DFT results

HfN (Fm3̄m), additional atom of cadmium, on a N site, having kicked out the N atom by r2SCAN → Bader charge of Cd -0.92 e, magnetic moment of Cd 0 μB, relaxation volume 29.5 Å³, shortest Cd-N distance 2.03 Å, shortest Cd-Hf distance 2.46 Å